Computed values

* amorphous In-Ga oxide (In:Ga = 1:5), Ga atom (bonded to 4 O; to 5 O without the defect; 2.15 Å from the defect) at an O vacancy holding one H (charge +1; as H on metal; the missing O was bonded to 3 Ga; nearest metals Ga at 1.8 Å, Ga at 2.0 Å, Ga at 2.1 Å, Ga at 3.1 Å and Ga at 3.6 Å): LAK on r2SCAN geometries (remark: such values missed their lab check; a learned potential made the glass) ⁷¹Ga quadrupole coupling C_Q (eQV_zz/h) -20.4 MHz
* amorphous oxide of Ga and Zn in the atomic ratio 2:1, Ga atom (bonded to 4 O at 1.80 to 1.92 Å), quenched, defect-free, sample ID 8: HSE06 on r2SCAN geometries (remark: such values missed their lab check; a learned potential made the glass) ⁷¹Ga quadrupole coupling C_Q (eQV_zz/h) 30.4 MHz
* amorphous oxide of Ga and Zn in the atomic ratio 5:1, Ga atom (bonded to 4 O; 3.76 Å from the defect) at interstitial H (charge +1; as a hydroxyl; nearest metals Ga at 2.3 Å, Zn at 2.4 Å, Zn at 2.8 Å, Ga at 3.0 Å and Ga at 3.3 Å): HSE06 on r2SCAN geometries (remark: such values missed their lab check; a learned potential made the glass) ⁷¹Ga quadrupole coupling C_Q (eQV_zz/h) 18.3 MHz
* In-Ga-Zn oxide (amorphous, 1:4:1 metal atomic ratio), Ga atom (bonded to 5 O; to 4 O without the defect; 3.88 Å from the defect) at an O vacancy holding two H (charge 0; as two H on metals; the missing O was bonded to 3 Ga; nearest metals Ga at 2.1 Å, Ga at 2.3 Å, Ga at 2.9 Å, Zn at 3.0 Å and Ga at 3.2 Å): DFT (r2SCAN) (remark: such values missed their lab check; a learned potential made the glass; includes a lasting rearrangement of the glass) ⁷¹Ga quadrupole coupling C_Q (eQV_zz/h) -17.2 MHz, EFG asymmetry parameter η 0.19
* am-Ga2O3, Ga atom (bonded to 4 O; 3.61 Å from the defect) at an O vacancy (charge 0; the missing O was bonded to 3 Ga; nearest metals Ga at 1.4 Å, Ga at 1.6 Å, Ga at 2.3 Å, Ga at 3.1 Å and Ga at 3.6 Å): DFT (r2SCAN) (remark: such values missed their lab check; a learned potential made the glass) ⁷¹Ga quadrupole coupling C_Q (eQV_zz/h) 17.9 MHz, EFG asymmetry parameter η 0.76